Relaxed structures from a DFT study of Si on As's site in GaAlAs2 (P-4m2)

They can include metastable forms and reference structures, such as a clean host or a free molecule. Learned potentials proposed many of the starting structures, and made any amorphous part.

A periodic cell (Al12As23Ga12Si, charge -1), relaxed in r2SCAN:
48
Lattice="-4.0142 -8.0284 -5.6691 4.0142 -8.0284 5.6691 -8.0284 4.0142 5.6691" pbc="T T T"
Al -5.988 -6.018 -2.867
Al -2.038 -6.019 -2.863
Al -2.013 -10.034 -2.834
As -1.991 -12.034 -1.429
As -6.033 -8.022 -1.427
As -1.992 -8.021 -1.43
As -6.034 -4.016 -1.429
As -1.989 -4.021 -1.427
Ga 0.003 -15.984 0.044
Ga -8.025 -8.035 0.007
Ga -4.009 -8.036 -0.015
Ga -0.001 -8.034 0.004
Ga -8.033 -3.999 -0.001
Ga -4.01 -4.003 -0.023
Ga 0.001 -4.011 0.011
Ga -0.001 -12.117 0.051
Si 0.003 -14.052 1.43
As -4.013 -10.041 1.417
As -0.003 -10.045 1.401
As -8.027 -6.016 1.421
As -4.011 -6.016 1.403
As 0.006 -6.026 1.424
As -8.015 -2 1.435
As -3.995 -2.003 1.417
As 0.012 -1.998 1.402
Al -6.013 -10.038 2.844
Al -1.998 -10.038 2.828
Al 1.985 -10.042 2.833
Al -6.011 -6.022 2.827
Al -2.008 -6.022 2.828
Al -6.003 -2.002 2.828
Al -1.983 -2.001 2.831
Al 2.003 -6.024 2.852
As -6.029 -12.054 4.24
As -6.036 -8.019 4.237
As -2.006 -8.029 4.238
As 2.025 -8.043 4.236
As -6.019 -4.012 4.239
As -2.007 -4.014 4.239
As -6.02 0.003 4.244
Ga -4.023 -8.037 5.657
Ga 0.015 -8.023 5.656
Ga -4.013 -4.021 5.673
Ga 0.012 -4.022 5.658
As -4.029 -6.033 7.09
As -0.009 -6.025 7.092
As -4.016 -2.015 7.102
Al -2.012 -6.019 8.494

A periodic cell (Al12As23Ga12Si, charge +1), relaxed in r2SCAN:
48
Lattice="-4.0142 -8.0284 -5.6691 4.0142 -8.0284 5.6691 -8.0284 4.0142 5.6691" pbc="T T T"
Al -5.995 -6.023 -2.87
As -1.993 -12.044 -1.437
As -6.023 -8.022 -1.411
As -1.984 -8.022 -1.412
As -6.027 -4.013 -1.415
As -1.987 -4.008 -1.404
Ga -8.014 -8.03 0.003
Ga -4.001 -8.026 -0.021
Ga -8.019 -4.003 -0.003
Ga -4.009 -4.003 -0.022
As 0.009 -10.077 1.412
As -3.994 -10.043 1.403
As -8.019 -6.017 1.43
As -4.004 -6.016 1.411
As 0.01 -6.026 1.422
As -8 -1.995 1.441
As -3.992 -2 1.426
As 0.016 -1.961 1.42
Si 0.014 -14.051 1.468
Al -5.993 -10.038 2.807
Al -1.994 -10.046 2.814
Al -10.024 -6.004 2.824
Al -6.004 -6.014 2.813
Al -2.001 -6.021 2.815
Al -10.031 -2 2.807
Al -5.994 -2 2.826
Al -1.985 -1.992 2.827
As -6.008 -12.044 4.242
As -6.014 -8.028 4.234
As -1.99 -8.031 4.238
As 2.018 -8.038 4.235
As -6.002 -4.016 4.249
As -1.989 -4.016 4.238
As -6.008 0.008 4.26
Ga -8.015 -11.964 5.637
Ga -8.017 -8.113 5.643
Ga -4.003 -8.042 5.639
Ga 0.017 -8.028 5.649
Ga -8.011 -4.027 5.648
Ga 0.021 -4.028 5.645
Ga -3.991 -4.016 5.653
Ga -8.015 0.018 5.658
As -4.01 -6.031 7.082
As -0.005 -6.025 7.096
As -4.001 -2.018 7.095
Al -6.015 -6.039 8.477
Al -2.007 -6.028 8.48
Al -6.012 -2.012 8.485

A periodic cell (Al12As23Ga12Si, charge +1, atomic moments summing to 1.1 μB), relaxed in r2SCAN with forces of up to 0.11 eV/Å left:
48
Lattice="-4.0142 -8.0284 -5.6691 4.0142 -8.0284 5.6691 -8.0284 4.0142 5.6691" pbc="T T T"
Ga -4.03 -8.005 -5.638
Al -6.039 -6.033 -2.893
As -1.991 -12.033 -1.41
As -6.015 -8.031 -1.443
As -1.996 -8.031 -1.422
As -6.014 -4.029 -1.438
As -1.994 -4.03 -1.428
Ga -0.011 -12.061 0.045
Ga -4.013 -8.026 -0.018
Ga -8.021 -4.023 -0.011
Ga -4.006 -4.029 -0.025
Si 0.019 -14.043 1.437
As -4.017 -10.035 1.421
As -0.009 -10.023 1.435
As -8.014 -6.033 1.416
As -4.014 -6.029 1.417
As 0.008 -6.028 1.435
As -7.985 -2.01 1.421
As -3.991 -2.014 1.401
As 0.018 -2.018 1.409
Al -6.023 -10.019 2.841
Al -2.017 -10.028 2.836
Al 1.991 -10.037 2.845
Al -10.028 -6.016 2.825
Al -6.015 -6.019 2.834
Al -2.008 -6.021 2.828
Al -10.019 -2.021 2.788
Al -5.983 -2.016 2.819
Al -1.991 -2.014 2.815
As -6.011 -4.016 4.248
As -2.01 -4.015 4.24
As -6.013 -0.005 4.235
As -6.029 -12.028 4.267
As -6.034 -8.022 4.273
As -2.018 -8.022 4.255
As 2.008 -8.018 4.262
Ga -4.019 -8.023 5.674
Ga -0.009 -8.027 5.662
Ga -8.022 -4.006 5.655
Ga -4.008 -4.014 5.668
Ga -0.004 -4.003 5.652
Ga -8.018 -0.021 5.652
Ga -4.008 -0.006 5.655
As -4.036 -6.016 7.105
As -0.038 -6.009 7.088
As -4.007 -2.01 7.091
Al -2.036 -6.017 8.507
Al -6.012 -1.996 8.507

A periodic cell (Al12As23Ga12Si, atomic moments summing to 0.6 μB), relaxed in r2SCAN:
48
Lattice="-4.0142 -8.0284 -5.6691 4.0142 -8.0284 5.6691 -8.0284 4.0142 5.6691" pbc="T T T"
Al -5.998 -6.031 -2.872
As -1.996 -12.047 -1.437
As -6.031 -8.03 -1.422
As -1.992 -8.027 -1.426
As -6.034 -4.023 -1.428
As -1.99 -4.023 -1.421
Ga 0.003 -12.136 0.004
Ga -4.009 -8.036 -0.022
Ga -8.026 -4.008 -0.005
Ga -4.012 -4.011 -0.029
Si 0.004 -14.06 1.444
As 0 -10.069 1.4
As -4.008 -10.047 1.405
As -8.024 -6.023 1.422
As -4.011 -6.021 1.402
As 0.005 -6.032 1.419
As -8.01 -2.002 1.431
As -3.995 -2.011 1.416
As 0.012 -1.986 1.409
Al -1.999 -10.051 2.815
Al 1.995 -10.056 2.816
Al -6.007 -10.042 2.822
Al -10.034 -6.019 2.827
Al -6.009 -6.022 2.816
Al -2.008 -6.028 2.818
Al -10.051 -2.011 2.798
Al -6 -2.006 2.821
Al -1.988 -2.004 2.825
As -6.019 -12.052 4.238
As -6.027 -8.027 4.231
As -2.001 -8.038 4.232
As 2.018 -8.047 4.234
As -6.011 -4.018 4.239
As -2.002 -4.021 4.235
As -6.016 -0.001 4.248
Ga -4.015 -8.044 5.643
Ga 0.012 -8.034 5.65
Ga 0.012 -4.031 5.649
Ga -8.022 -11.977 5.67
Ga -8.022 -4.032 5.655
Ga -4.005 -4.024 5.662
Ga -8.023 0.003 5.663
Ga -4.008 -0.009 5.671
As -4.023 -6.038 7.084
As -0.012 -6.032 7.09
As -4.012 -2.021 7.095
Al -2.013 -6.028 8.485
Al -6.022 -2.018 8.499

A periodic cell (Al24As47Ga24Si, charge +1), relaxed in r2SCAN with forces of up to 0.11 eV/Å left:
96
Lattice="8.0284 0 -11.3381 4.0142 12.0426 -5.6691 8.0284 4.0142 11.3381" pbc="T T T"
Al 10.048 10.044 -14.183
As 10.067 12.055 -12.778
As 10.037 8.025 -12.74
As 14.071 12.04 -12.74
Ga 8.021 0.073 -11.286
Ga 12.047 8.034 -11.325
Ga 12.052 12.059 -11.335
Si 8.069 1.982 -9.903
As 8.022 6.022 -9.914
As 12.04 6.021 -9.903
As 8.041 10.046 -9.921
As 12.049 10.043 -9.913
As 16.06 14.05 -9.905
Al 10.022 2.021 -8.492
Al 10.024 6.021 -8.496
Al 6.018 10.038 -8.497
Al 10.038 10.035 -8.493
Al 14.05 10.036 -8.493
Al 14.052 14.048 -8.492
As 6.02 4.019 -7.078
As 10.048 4.022 -7.069
As 6.025 8.026 -7.072
As 10.033 8.026 -7.081
As 14.045 8.027 -7.083
As 6.03 12.021 -7.075
As 10.036 12.039 -7.082
As 14.047 12.039 -7.078
Ga 8.029 4.019 -5.663
Ga 12.043 4.022 -5.653
Ga 4.006 8.032 -5.651
Ga 8.027 8.035 -5.652
Ga 12.033 8.024 -5.659
Ga 12.038 12.045 -5.657
Ga 16.052 12.042 -5.663
Ga 8.025 12.052 -5.653
As 4.017 2.003 -4.237
As 8.031 2.013 -4.235
As 4.008 6.003 -4.227
As 8.026 6.022 -4.235
As 12.051 6.024 -4.231
As 4.032 10.027 -4.249
As 8.029 10.04 -4.235
As 12.035 10.034 -4.242
As 16.054 10.025 -4.236
As 12.051 14.047 -4.235
As 16.067 14.045 -4.242
Al 1.991 1.996 -2.813
Al 6.019 2.007 -2.817
Al 6.018 6.018 -2.817
Al 10.034 6.018 -2.827
Al 14.045 6.009 -2.815
Al 6.018 10.042 -2.82
Al 10.029 10.036 -2.826
Al 14.033 10.041 -2.832
Al 18.043 10.034 -2.811
Al 10.05 14.047 -2.817
Al 14.057 14.05 -2.836
As 1.989 3.988 -1.376
As 6.016 4.008 -1.399
As 10.036 4.011 -1.41
As 14.067 3.988 -1.414
As 6.025 8.024 -1.404
As 10.022 8.025 -1.418
As 14.042 8.026 -1.416
As 10.036 12.034 -1.41
As 14.047 12.037 -1.413
Ga 4.005 4.009 0.026
Ga 8.031 4.014 0.012
Ga 12.05 4.02 -0.007
Ga 8.027 8.035 0.015
Ga 12.019 8.04 -0.007
Ga 8.033 12.044 0.017
Ga 12.033 12.043 0.005
Ga 16.043 12.062 0.002
Ga 15.994 8.008 0.058
As 4.037 2.002 1.449
As 8.024 6.021 1.428
As 12.031 6.023 1.414
As 8.034 10.037 1.437
As 12.043 10.033 1.427
As 12.049 14.044 1.426
Al 6.019 6.022 2.843
Al 10.024 6.027 2.836
Al 14.042 6.072 2.802
Al 10.034 10.034 2.843
Al 14.042 10.049 2.843
Al 10.034 14.041 2.841
As 10.041 4.011 4.247
As 6.022 4.015 4.256
As 10.037 8.025 4.254
As 10.04 12.029 4.263
Ga 8.023 4.014 5.674
Ga 12.042 4.036 5.655
Ga 8.017 8.025 5.674
Ga 12.027 8.028 5.681
As 8.029 6.016 7.096

A periodic cell (Al24As47Ga24Si, atomic moments summing to 0.6 μB), relaxed in r2SCAN:
96
Lattice="8.0284 0 -11.3381 4.0142 12.0426 -5.6691 8.0284 4.0142 11.3381" pbc="T T T"
Al 10.048 10.039 -14.183
As 10.034 8.028 -12.752
As 10.052 12.049 -12.772
As 14.066 12.041 -12.748
Ga 8.023 0.07 -11.289
Ga 12.043 8.028 -11.333
Ga 12.05 12.051 -11.343
Si 8.059 1.995 -9.909
As 8.024 6.024 -9.921
As 12.039 6.02 -9.909
As 8.038 10.041 -9.919
As 12.047 10.041 -9.917
As 16.057 14.051 -9.913
Al 10.018 2.011 -8.505
Al 6.022 6.028 -8.501
Al 10.025 6.017 -8.502
Al 6.022 10.039 -8.502
Al 10.04 10.035 -8.5
Al 14.051 10.033 -8.5
Al 14.051 14.049 -8.501
As 6.018 4.018 -7.087
As 10.048 4.018 -7.079
As 6.021 8.028 -7.083
As 10.032 8.027 -7.088
As 14.045 8.027 -7.087
As 6.021 12.029 -7.085
As 10.032 12.044 -7.088
As 14.049 12.041 -7.087
Ga 8.031 4.017 -5.676
Ga 12.04 4.024 -5.659
Ga 4.009 8.034 -5.658
Ga 8.026 8.034 -5.663
Ga 12.034 8.026 -5.665
Ga 12.039 12.045 -5.67
Ga 16.056 12.042 -5.668
Ga 8.021 12.055 -5.664
As 4.025 10.035 -4.255
As 4.017 2.007 -4.244
As 8.031 2.014 -4.245
As 4.01 6.014 -4.238
As 8.025 6.024 -4.244
As 12.048 6.028 -4.234
As 8.027 10.043 -4.245
As 12.035 10.041 -4.249
As 16.054 10.032 -4.242
As 12.052 14.051 -4.244
As 16.064 14.052 -4.248
Al 2 2 -2.82
Al 6.024 2.007 -2.83
Al 6.02 6.017 -2.828
Al 10.033 6.021 -2.834
Al 14.048 6.015 -2.818
Al 6.017 10.04 -2.831
Al 10.029 10.035 -2.835
Al 14.037 10.037 -2.837
Al 18.052 10.031 -2.821
Al 10.049 14.046 -2.827
Al 14.058 14.047 -2.837
As 1.985 4 -1.396
As 6.014 4.01 -1.411
As 10.034 4.015 -1.419
As 14.064 3.997 -1.422
As 6.018 8.027 -1.417
As 10.025 8.029 -1.422
As 14.043 8.035 -1.423
As 10.034 12.037 -1.416
As 14.048 12.039 -1.417
Ga 4.001 4.006 0.01
Ga 8.027 4.013 0.001
Ga 12.051 4.019 -0.013
Ga 8.023 8.03 0.002
Ga 12.03 8.03 -0.009
Ga 8.028 12.04 0.009
Ga 12.036 12.039 0.001
Ga 16.051 12.049 0.003
Ga 16.007 7.989 0.054
As 4.034 2.009 1.44
As 8.023 6.023 1.422
As 12.032 6.023 1.415
As 8.033 10.034 1.43
As 12.044 10.033 1.424
As 12.045 14.047 1.423
Al 6.018 6.019 2.837
Al 10.028 6.021 2.831
Al 14.054 6.05 2.804
Al 10.037 10.032 2.838
Al 10.033 14.046 2.836
As 10.039 4.011 4.246
As 10.037 8.025 4.25
As 6.019 4.015 4.253
As 10.038 12.035 4.253
Ga 8.025 4.014 5.671
Ga 12.044 4.023 5.66
Ga 8.022 8.025 5.671
Ga 12.036 8.03 5.675
As 8.029 6.02 7.095

A periodic cell (Al24As47Ga24Si, charge -1), relaxed in r2SCAN:
96
Lattice="8.0284 0 -11.3381 4.0142 12.0426 -5.6691 8.0284 4.0142 11.3381" pbc="T T T"
Al 10.051 10.042 -14.178
As 10.034 8.034 -12.763
As 10.025 12.046 -12.759
As 14.062 12.046 -12.757
Ga 12.042 12.042 -11.352
Ga 8.031 0.078 -11.287
Ga 8.03 3.934 -11.286
Ga 8.032 8.022 -11.329
Ga 12.04 8.024 -11.34
Ga 8.032 12.04 -11.335
Si 8.029 2.006 -9.903
As 8.028 6.013 -9.929
As 12.038 6.017 -9.915
As 8.032 10.034 -9.915
As 12.044 10.034 -9.92
As 16.054 14.049 -9.92
Al 6.052 2.008 -8.531
Al 10.005 2.007 -8.53
Al 6.032 6.018 -8.505
Al 10.024 6.016 -8.506
Al 6.027 10.039 -8.502
Al 10.039 10.037 -8.503
Al 14.05 10.032 -8.506
As 6.012 4.013 -7.09
As 10.051 4.011 -7.09
As 6.02 8.029 -7.092
As 10.034 8.028 -7.093
As 14.046 8.027 -7.09
As 6.013 12.034 -7.091
As 10.032 12.046 -7.093
As 14.052 12.043 -7.096
Ga 4.019 4.016 -5.666
Ga 8.031 4.012 -5.687
Ga 12.04 4.023 -5.665
Ga 4.017 8.031 -5.661
Ga 8.026 8.033 -5.67
Ga 12.037 8.026 -5.668
Ga 12.041 12.043 -5.677
Ga 16.06 12.042 -5.67
Ga 8.018 12.057 -5.67
As 8.032 2.007 -4.254
As 8.027 6.019 -4.254
As 4.021 10.041 -4.263
As 8.026 10.041 -4.25
As 12.039 10.039 -4.251
As 12.052 14.049 -4.252
As 4.016 2.007 -4.243
As 4.013 6.02 -4.245
As 12.048 6.026 -4.239
As 16.057 10.036 -4.248
As 16.063 14.051 -4.249
Al 2.012 2.006 -2.823
Al 6.027 2.009 -2.84
Al 10.035 2.01 -2.838
Al 2.011 6.018 -2.829
Al 6.023 6.022 -2.836
Al 10.033 6.025 -2.838
Al 14.052 6.024 -2.818
Al 6.014 10.043 -2.837
Al 10.031 10.034 -2.838
Al 14.046 10.034 -2.835
Al 10.047 14.05 -2.836
Al 14.057 14.049 -2.837
As 1.997 4.02 -1.423
As 6.018 4.014 -1.423
As 10.038 4.019 -1.425
As 14.062 4.005 -1.426
As 6.02 8.031 -1.425
As 10.038 8.029 -1.421
As 14.062 8.04 -1.424
As 10.037 12.039 -1.423
As 14.052 12.044 -1.421
Ga 4.002 4.005 -0.004
Ga 8.027 4.013 -0.006
Ga 12.055 4.019 -0.008
Ga 8.026 8.025 -0.004
Ga 12.056 8.016 -0.004
Ga 8.027 12.037 0
Ga 12.043 12.04 0
As 4.03 2.011 1.434
As 8.022 6.018 1.42
As 12.03 6.016 1.427
As 8.033 10.03 1.425
As 12.047 10.03 1.419
As 12.044 14.048 1.423
Al 6.015 6.021 2.832
Al 10.03 6.021 2.831
Al 10.042 10.034 2.834
Al 10.031 14.052 2.832
As 6.021 4.017 4.247
As 10.035 4.013 4.247
As 10.035 8.03 4.248
As 10.039 12.041 4.246
Ga 8.028 4.016 5.671
Ga 8.027 8.025 5.671
As 8.029 6.02 7.096

A periodic cell (Al12As23Ga12Si, net moment 1 μB), relaxed in HSE06:
48
Lattice="-4.0142 -8.0284 -5.6691 4.0142 -8.0284 5.6691 -8.0284 4.0142 5.6691" pbc="T T T"
Al -6 -6.03 -2.864
As -2.005 -12.05 -1.44
As -6.03 -8.035 -1.422
As -1.992 -8.032 -1.422
As -6.026 -4.019 -1.426
As -1.998 -4.019 -1.421
Ga -4.01 -8.032 -0.02
Ga -8.025 -4.008 -0.01
Ga -4.013 -4.017 -0.017
Si 0.003 -14.053 1.448
As 0.003 -10.073 1.413
As -4.008 -10.044 1.401
As -8.024 -6.021 1.416
As -4.01 -6.027 1.411
As 0.003 -6.029 1.414
As -8.008 -2.009 1.429
As -4.002 -2.007 1.413
As 0.01 -1.986 1.42
Al -2.006 -10.05 2.818
Al -6.005 -10.043 2.818
Al -10.026 -6.018 2.828
Al -6.014 -6.024 2.817
Al -2.006 -6.028 2.82
Al -10.046 -2.013 2.802
Al -6.003 -2.008 2.823
Al -1.998 -2.006 2.827
As -6.019 -12.052 4.234
As -6.017 -8.032 4.227
As -2.004 -8.038 4.231
As 2.01 -8.042 4.233
As -6.014 -4.02 4.238
As -2 -4.023 4.234
As -6.013 -0.002 4.247
Ga -8.023 -11.98 5.661
Ga -8.023 -8.112 5.656
Ga -4.012 -8.046 5.651
Ga 0.005 -8.029 5.652
Ga -8.021 -4.035 5.655
Ga -4.006 -4.019 5.657
Ga 0.009 -4.033 5.655
Ga -8.024 0.009 5.655
Ga -4.006 -0.01 5.672
As -4.014 -6.031 7.077
As -0.01 -6.032 7.092
As -4.01 -2.021 7.091
Al -6.019 -6.039 8.486
Al -2.011 -6.031 8.486
Al -6.021 -2.017 8.492

A periodic cell (Al12As23Ga12Si, charge -1), relaxed in HSE06:
48
Lattice="-4.0142 -8.0284 -5.6691 4.0142 -8.0284 5.6691 -8.0284 4.0142 5.6691" pbc="T T T"
Al -5.988 -6.018 -2.867
Al -2.038 -6.019 -2.863
Al -2.013 -10.034 -2.834
As -1.991 -12.034 -1.429
As -6.033 -8.022 -1.427
As -1.992 -8.021 -1.43
As -6.034 -4.016 -1.429
As -1.989 -4.021 -1.427
Ga 0.003 -15.984 0.044
Ga -8.025 -8.035 0.007
Ga -4.009 -8.036 -0.015
Ga -0.001 -8.034 0.004
Ga -8.033 -3.999 -0.001
Ga -4.01 -4.003 -0.023
Ga 0.001 -4.011 0.011
Ga -0.001 -12.117 0.051
Si 0.003 -14.052 1.43
As -4.013 -10.041 1.417
As -0.003 -10.045 1.401
As -8.027 -6.016 1.421
As -4.011 -6.016 1.403
As 0.006 -6.026 1.424
As -8.015 -2 1.435
As -3.995 -2.003 1.417
As 0.012 -1.998 1.402
Al -6.013 -10.038 2.844
Al -1.998 -10.038 2.828
Al 1.985 -10.042 2.833
Al -6.011 -6.022 2.827
Al -2.008 -6.022 2.828
Al -6.003 -2.002 2.828
Al -1.983 -2.001 2.831
Al 2.003 -6.024 2.852
As -6.029 -12.054 4.24
As -6.036 -8.019 4.237
As -2.006 -8.029 4.238
As 2.025 -8.043 4.236
As -6.019 -4.012 4.239
As -2.007 -4.014 4.239
As -6.02 0.003 4.244
Ga -4.023 -8.037 5.657
Ga 0.015 -8.023 5.656
Ga -4.013 -4.021 5.673
Ga 0.012 -4.022 5.658
As -4.029 -6.033 7.09
As -0.009 -6.025 7.092
As -4.016 -2.015 7.102
Al -2.012 -6.019 8.494

A periodic cell (Al12As23Ga12Si, charge +1, net moment 2 μB), relaxed in HSE06:
48
Lattice="-4.0142 -8.0284 -5.6691 4.0142 -8.0284 5.6691 -8.0284 4.0142 5.6691" pbc="T T T"
Al -6.053 -6.035 -2.894
As -2.005 -12.039 -1.414
As -6.007 -8.035 -1.447
As -1.995 -8.035 -1.416
As -6.001 -4.028 -1.446
As -1.999 -4.026 -1.426
Ga -0.018 -12.041 0.029
Ga -4.012 -8.021 -0.012
Ga -8.015 -4.023 -0.016
Ga -4.005 -4.031 -0.013
Ga -0.023 0.001 0.024
Si 0.032 -14.038 1.433
As -4.019 -10.033 1.418
As -0.005 -10.024 1.449
As -8.012 -6.031 1.414
As -4.017 -6.031 1.426
As 0.006 -6.024 1.431
As -7.978 -2.015 1.417
As -3.997 -2.012 1.403
As 0.015 -2.023 1.427
Al -6.024 -10.019 2.835
Al -2.022 -10.024 2.835
Al 2.006 -10.037 2.844
Al -10.019 -6.015 2.828
Al -6.02 -6.02 2.838
Al -2.007 -6.02 2.827
Al -10.004 -2.022 2.795
Al -5.985 -2.016 2.824
Al -2.001 -2.019 2.819
As -2.02 -8.021 4.249
As -6.013 -4.017 4.249
As -2.011 -4.018 4.24
As -6.009 -0.004 4.238
As -6.028 -12.023 4.267
As -6.028 -8.029 4.273
As 1.998 -8.014 4.26
Ga -8.017 -0.015 5.647
Ga -4.014 -8.026 5.676
Ga -0.018 -8.027 5.663
Ga -8.019 -4.009 5.657
Ga -4.009 -4.011 5.666
Ga -0.011 -4.003 5.657
Ga -4.003 -0.002 5.655
As -4.029 -6.014 7.097
As -0.045 -6.011 7.086
As -4.006 -2.007 7.086
Al -2.039 -6.019 8.511
Al -6.012 -1.997 8.498

A periodic cell (Al12As23Ga12Si, charge +1), relaxed in HSE06:
48
Lattice="-4.0142 -8.0284 -5.6691 4.0142 -8.0284 5.6691 -8.0284 4.0142 5.6691" pbc="T T T"
Al -6.014 -6.029 -2.857
As -2.015 -12.048 -1.434
As -6.032 -8.027 -1.404
As -1.994 -8.024 -1.404
As -6.032 -4.015 -1.408
As -1.999 -4.008 -1.4
Ga -8.018 -8.03 0.011
Ga -4.013 -8.025 -0.013
Ga -8.025 -4.006 -0.002
Ga -4.017 -4.007 -0.013
As 0.001 -10.085 1.431
As -4.008 -10.041 1.408
As -8.023 -6.016 1.433
As -4.018 -6.017 1.416
As -0.006 -6.024 1.428
As -8.01 -1.999 1.437
As -4.009 -2 1.433
As 0.011 -1.955 1.441
Si -0.002 -14.041 1.487
Al -2.013 -10.051 2.822
Al -6.008 -10.035 2.808
Al -10.017 -6.004 2.835
Al -6.014 -6.017 2.822
Al -2.017 -6.021 2.823
Al -10.035 -2.007 2.81
Al -6.011 -2.003 2.831
Al -2.003 -1.995 2.836
As -6.017 -12.035 4.246
As -6.02 -8.033 4.237
As -2.003 -8.032 4.241
As 1.999 -8.031 4.241
As -2 -4.017 4.244
As -6.013 -4.018 4.254
As -6.013 0.006 4.267
Ga -8.024 -11.979 5.624
Ga -8.028 -8.108 5.624
Ga -4.013 -8.039 5.65
Ga -0.001 -8.029 5.658
Ga -8.02 -4.031 5.652
Ga -4.003 -4.012 5.661
Ga 0.004 -4.026 5.66
Ga -8.023 0.018 5.655
As -4.012 -6.026 7.089
As -0.02 -6.026 7.101
As -4.016 -2.015 7.099
Al -6.013 -6.042 8.486
Al -2.014 -6.028 8.492
Al -6.025 -2.01 8.487

A periodic cell (Al12As23Ga12Si, net moment 1 μB), relaxed in DD-RSH-CAM:
48
Lattice="-4.0142 -8.0284 -5.6691 4.0142 -8.0284 5.6691 -8.0284 4.0142 5.6691" pbc="T T T"
Al -6.003 -6.031 -2.863
As -2.004 -12.049 -1.446
As -6.029 -8.035 -1.427
As -1.993 -8.032 -1.428
As -6.029 -4.019 -1.432
As -1.995 -4.019 -1.425
Ga -4.01 -8.034 -0.019
Ga -8.025 -4.01 -0.008
Ga -4.013 -4.015 -0.02
As 0.002 -10.072 1.415
As -4.008 -10.046 1.409
As -8.024 -6.023 1.425
As -4.01 -6.025 1.412
As 0.003 -6.031 1.422
As -8.007 -2.007 1.432
As -4.002 -2.01 1.421
As 0.01 -1.984 1.423
Si 0.003 -14.054 1.459
Al -6.007 -10.044 2.818
Al -2.004 -10.05 2.818
Al -10.027 -6.018 2.828
Al -6.012 -6.023 2.818
Al -2.008 -6.029 2.82
Al -10.043 -2.013 2.804
Al -6.004 -2.008 2.824
Al -1.996 -2.005 2.828
As -6.017 -12.052 4.229
As -6.018 -8.031 4.221
As -2.002 -8.037 4.227
As 2.008 -8.042 4.226
As -6.012 -4.02 4.233
As -2.001 -4.023 4.228
As -6.015 -0.002 4.241
Ga -4.012 -8.045 5.648
Ga -8.023 -11.979 5.657
Ga -8.023 -8.114 5.656
Ga 0.006 -8.031 5.654
Ga -8.021 -4.034 5.654
Ga -4.005 -4.021 5.659
Ga 0.009 -4.031 5.653
Ga -8.023 0.007 5.658
Ga -4.007 -0.008 5.67
As -4.015 -6.034 7.085
As -0.01 -6.03 7.095
As -4.01 -2.019 7.094
Al -6.022 -6.041 8.486
Al -2.01 -6.031 8.486
Al -6.02 -2.017 8.492

A periodic cell (Al12As23Ga12Si, charge -1), relaxed in DD-RSH-CAM:
48
Lattice="-4.0142 -8.0284 -5.6691 4.0142 -8.0284 5.6691 -8.0284 4.0142 5.6691" pbc="T T T"
Al -5.986 -6.019 -2.867
Al -2.039 -6.02 -2.863
Al -2.012 -10.034 -2.834
As -1.993 -12.035 -1.437
As -6.035 -8.023 -1.435
As -1.99 -8.021 -1.437
As -6.032 -4.017 -1.436
As -1.992 -4.022 -1.435
Ga 0.004 -15.986 0.048
Ga -0.001 -12.114 0.049
Ga -8.025 -8.037 0.011
Ga -4.01 -8.033 -0.018
Ga -0.001 -8.036 0.008
Ga -8.034 -3.996 -0.003
Ga -4.01 -4.005 -0.019
Ga 0.001 -4.008 0.008
Si 0.002 -14.049 1.434
As -4.013 -10.038 1.421
As -0.003 -10.047 1.412
As -8.027 -6.013 1.425
As -4.011 -6.018 1.413
As 0.006 -6.023 1.428
As -8.015 -2.002 1.445
As -3.995 -2.001 1.421
As 0.012 -2 1.412
Al -6.011 -10.038 2.844
Al -2 -10.039 2.828
Al 1.987 -10.042 2.833
Al -6.013 -6.023 2.827
Al -2.006 -6.022 2.828
Al -6.001 -2.001 2.828
Al -1.984 -2.002 2.83
Al 2.001 -6.025 2.851
As -6.031 -12.054 4.231
As -6.034 -8.02 4.23
As -2.008 -8.029 4.23
As 2.028 -8.043 4.23
As -6.021 -4.013 4.231
As -2.005 -4.015 4.233
As -6.017 0.002 4.238
Ga -4.023 -8.039 5.66
Ga 0.014 -8.02 5.654
Ga -4.013 -4.017 5.671
Ga 0.013 -4.024 5.662
As -4.029 -6.03 7.094
As -0.009 -6.027 7.102
As -4.016 -2.017 7.112
Al -2.013 -6.02 8.494

A periodic cell (Al12As23Ga12Si, charge +1, net moment 2 μB), relaxed in DD-RSH-CAM:
48
Lattice="-4.0142 -8.0284 -5.6691 4.0142 -8.0284 5.6691 -8.0284 4.0142 5.6691" pbc="T T T"
Al -6.055 -6.036 -2.895
As -6.006 -8.034 -1.453
As -6.004 -4.028 -1.453
As -2.003 -12.039 -1.419
As -1.997 -8.035 -1.423
As -1.998 -4.027 -1.431
Ga -0.017 -12.042 0.03
Ga -4.012 -8.023 -0.012
Ga -8.015 -4.025 -0.014
Ga -4.006 -4.03 -0.016
Ga -0.022 0.003 0.022
Si 0.03 -14.039 1.446
As -4.019 -10.035 1.426
As -8.012 -6.033 1.422
As -4.017 -6.03 1.429
As 0.006 -6.026 1.439
As -7.977 -2.013 1.42
As -3.996 -2.014 1.41
As 0.016 -2.022 1.43
As -0.006 -10.022 1.453
Al -6.025 -10.019 2.835
Al -2.021 -10.023 2.836
Al 2.003 -10.037 2.846
Al -10.02 -6.016 2.829
Al -6.018 -6.019 2.838
Al -2.009 -6.02 2.827
Al -10.001 -2.022 2.794
Al -5.984 -2.017 2.824
Al -1.998 -2.019 2.82
As -2.018 -8.02 4.245
As -6.011 -4.017 4.244
As -2.013 -4.018 4.234
As -6.01 -0.004 4.231
As -6.025 -12.023 4.261
As -6.029 -8.029 4.266
As 1.997 -8.013 4.254
Ga -8.016 -0.018 5.648
Ga -4.014 -8.024 5.675
Ga -0.017 -8.028 5.664
Ga -8.019 -4.007 5.654
Ga -4.008 -4.013 5.667
Ga -0.011 -4.002 5.655
Ga -4.004 0 5.653
As -4.03 -6.015 7.106
As -0.047 -6.008 7.089
As -4.006 -2.005 7.089
Al -2.039 -6.018 8.512
Al -6.01 -1.996 8.499
